Simulation summary

According to RPBE ΔSCF on r2SCAN+rVV10 geometries, a surface Ir atom (bonded to H and 9 Ir, and to Si of the adsorbate; 0.1 Å above the adsorbate-free surface's top heavy atom; one of 2 alike) beside reacted SiH2(NEt2)2 (split into C8H20N2Si (on Ir) and 2 × H (on Ir)) on Ir(111) (clean surface) (at a coverage of 0.63/nm²) (remark: its lab check passed, but had no case like this; other products may be lower) has a core-level Ir 4f7/2 binding energy (from the Fermi level, calibrated to one measured line) of 60.51 eV and a core-level Ir 4f7/2 binding-energy shift (relative to the substrate's own line) of -0.30 eV.